First-principles data

[DFT (r2SCAN)] amorphous indium-gallium oxide (3:1 In:Ga), In atom (neighbours O at 2.07, 2.11, 2.11, 2.19 and 2.25 Å; nearest metal In at 3.16 Å; 2.31 Å from the defect) at an O vacancy (charge +2; the missing O was bonded to 3 In; nearest metals In at 2.2 Å, In at 2.3 Å, In at 2.3 Å, In at 3.6 Å and In at 3.6 Å) (remark: such values missed their lab check, which had only other elements; a learned potential made the glass): ¹¹⁵In C_Q = -177 MHz, quadrupole asymmetry parameter η = 0.68
[DFT (r2SCAN)] amorphous mixed oxide of indium, gallium and zinc in the atomic proportions 3:1:1, In atom (bonded to 5 O at 2.07 to 2.20 Å), undefected host, quenched structure no. 2 (remark: such values missed their lab check, which had only other elements; a learned potential made the glass): ¹¹⁵In C_Q = 254 MHz, quadrupole asymmetry parameter η = 0.51
[r2SCAN with semicore states] low-density amorphous InGaZnO₄ (5.53 g/cm³), In atom (bonded to 6 O at 2.14 to 2.32 Å), undefected host, quenched structure no. 7 (remark: such values missed their lab check, which had only other elements; a learned potential made the glass; the sign means little, as η is near 1): ¹¹⁵In C_Q = 165 MHz
[LAK on r2SCAN geometries] amorphous mixed oxide of indium, gallium and zinc in the atomic proportions 4:2:3, In atom (bonded to 5 O at 2.12 to 2.16 Å) (the higher in coupling of 2 such), undefected host, quenched structure no. 6 (remark: such values missed their lab check, which had only other elements; a learned potential made the glass): ¹¹⁵In C_Q = 247 MHz